a fit to the RPA's screening (on r2SCAN's bands) run on tetragonal MgCdTe₂ (magnesium cadmium telluride) (P-4m2) finished: inverse screening length = 1.10 Å⁻¹